When N at a vacancy of W near W on Si's site in W<sub>5</sub>Si<sub>3</sub> (pentatungsten trisilicide) (#140) (replacing one 8h Si atom) is calculated with DFT-PBEsol (remark: not checked against measurements; may not be converged with the cell's size), the formation energy relative to that of off-center N on Si's site, at the 8h Si site is -0.75 eV.